Computed values

We ran RPBE on rescaled r2SCAN geometries on C migration by the interstitial mechanism in CoSi (space group P213) (remark: not checked against measurements) and found that its migration barrier for diffusion in three dimensions (without zero-point energy) is 0.52 eV and its migration barrier for diffusion in three dimensions (with zero-point energy from r2SCAN) is 0.48 eV.

When sulfur diffusing interstitially in TiSi2 (space group Fddd, No. 70) (stable configuration: substitutional S on the Si sublattice plus the ejected Si atom) is calculated with RPBE on rescaled r2SCAN geometries (remark: not checked against measurements), the migration barrier for diffusion in three dimensions (without zero-point energy) is 1.10 eV and the migration barrier for diffusion in three dimensions (with zero-point energy from r2SCAN) is 1.09 eV.

We ran r2SCAN+rVV10 on rescaled r2SCAN geometries on hydrogen diffusing interstitially in WC (space group P-6m2, No. 187) (remark: not checked against measurements) and found that its migration barrier for diffusion in three dimensions (without zero-point energy) is 1.44 eV and its migration barrier for diffusion in three dimensions (with zero-point energy from r2SCAN) is 1.46 eV.

When hydrogen diffusing interstitially in ZrC (space group Fm-3m, No. 225) is calculated with r²SCAN (remark: not checked against measurements), the migration barrier for diffusion in three dimensions (without zero-point energy) is 0.75 eV and the migration barrier for diffusion in three dimensions (with zero-point energy) is 0.59 eV.

We ran PBEsol on rescaled r2SCAN geometries on I migration by the interstitial mechanism in Cu (space group Fm-3m) (at rest I takes a site of Cu and pushes that atom out) (remark: not checked against measurements; the small cell strains the interstitial, raising its energy; the small cell strains the saddle, raising its energy) and found that its migration barrier for diffusion in three dimensions (without zero-point energy) is 1.05 eV and its migration barrier for diffusion in three dimensions (with zero-point energy from r2SCAN) is 1.05 eV.

When C migration by the interstitial mechanism in Pt (space group Fm-3m) is calculated with RPBE on rescaled r2SCAN geometries (remark: the same calculation in r2SCAN missed its lab check on diffusivities; run without spin, though r2SCAN would give the crystal moments), the migration barrier for diffusion in three dimensions (without zero-point energy) is 1.03 eV and the migration barrier for diffusion in three dimensions (with zero-point energy from r2SCAN) is 1.00 eV.

We ran r2SCAN+rVV10 on rescaled r2SCAN geometries on nitrogen diffusing interstitially in AuAl2 (space group Fm-3m, No. 225) (remark: not checked against measurements) and found that its migration barrier for diffusion in three dimensions (without zero-point energy) is 0.41 eV and its migration barrier for diffusion in three dimensions (with zero-point energy from r2SCAN) is 0.39 eV.

We ran RPBE on rescaled r2SCAN geometries on I migration by the interstitial mechanism in W (space group Im-3m) (remark: not checked against measurements; the small cell strains the interstitial, raising its energy; the small cell strains the saddle, raising its energy) and found that its migration barrier for diffusion in three dimensions (without zero-point energy) is 0.40 eV and its migration barrier for diffusion in three dimensions (with zero-point energy from r2SCAN) is 0.39 eV.

When argon diffusing interstitially in Al3Sc (space group Pm-3m, No. 221) (stable configuration: substitutional Ar on the Al sublattice plus the ejected Al atom) is calculated with r²SCAN (remark: not checked against measurements; the small cell strains the interstitial, raising its energy), the migration barrier for diffusion in three dimensions (without zero-point energy) is 1.95 eV and the migration barrier for diffusion in three dimensions (with zero-point energy) is 1.96 eV.

When boron diffusing interstitially in OsAl (space group Pm-3m, No. 221) is calculated with r2SCAN+rVV10 on rescaled r2SCAN geometries (remark: not checked against measurements), the migration barrier for diffusion in three dimensions (without zero-point energy) is 1.83 eV and the migration barrier for diffusion in three dimensions (with zero-point energy from r2SCAN) is 1.79 eV.

When argon diffusing interstitially in TiN (space group Fm-3m, No. 225) (stable configuration: substitutional Ar on the N sublattice plus the ejected N atom) is calculated with RPBE on rescaled r2SCAN geometries (remark: not checked against measurements; the small cell strains the interstitial, raising its energy; the small cell strains the saddle, raising its energy), the migration barrier for diffusion in three dimensions (without zero-point energy) is 1.61 eV and the migration barrier for diffusion in three dimensions (with zero-point energy from r2SCAN) is 1.61 eV.

We ran PBEsol on rescaled r2SCAN geometries on hydrogen diffusing interstitially in TaN (space group P-6m2, No. 187) (remark: not checked against measurements) and found that its migration barrier for diffusion in three dimensions (without zero-point energy) is 2.45 eV and its migration barrier for diffusion in three dimensions (with zero-point energy from r2SCAN) is 2.44 eV.

We ran r2SCAN+rVV10 on rescaled r2SCAN geometries on helium diffusing interstitially in Mo (space group Im-3m, No. 229) (remark: not checked against measurements) and found that its migration barrier for diffusion in three dimensions (without zero-point energy) is 0.08 eV and its migration barrier for diffusion in three dimensions (with zero-point energy from r2SCAN) is 0.07 eV.